Calculated properties

r2SCAN with HSE06 band edges gives N on O's site in In2TeO6 (P321) (site 6g at 0.09 0.21 0.22) an emission FWHM at 300 K for hole capture in charge state -1 of 0.63 eV. r2SCAN with HSE06 band edges predicts that N on O's site in BaPd(SO4)2 (C2/m) (site 8j at 0.0 0.26 0.31) has an emission FWHM at 300 K for hole capture in charge state -1 of 0.66 eV. r2SCAN with HSE06 band edges gives the potassium vacancy in KBaYSi2O7 (P2_1/c) (remark: further charges may be stable) an emission bandwidth at 300 K for electron capture by a center of charge 0 of 0.79 eV. r2SCAN with HSE06 band edges predicts that Cl on O's site in YVO4 (I41/amd) (remark: further charges may be stable) has an emission FWHM at 300 K for hole capture in charge state 0 of 0.67 eV. r2SCAN with HSE06 band edges gives the strontium vacancy in tetragonal double perovskite Sr2GaSbO6 an emission bandwidth at 300 K for electron capture by a center of charge -1 of 0.63 eV. r2SCAN+rVV10 with HSE06 band edges gives a tin atom occupying a bismuth lattice site in La4Bi2S9 (Pnma) (site 4c at 0.43 0.25 0.44) an emission bandwidth at 300 K for electron capture by a center of charge 0 of 0.32 eV. r2SCAN with HSE06 band edges gives the sulfur vacancy in Cu3NbSe2S2 (Cmm2) an emission bandwidth at 300 K for electron capture by a center of charge +1 of 0.33 eV. r2SCAN with HSE06 band edges gives a calcium antisite on the indium site in calcium indium oxide (CaIn2O4) (Fd-3m) (remark: further charges may be stable) an emission bandwidth at 300 K for electron capture by a center of charge 0 of 0.59 eV.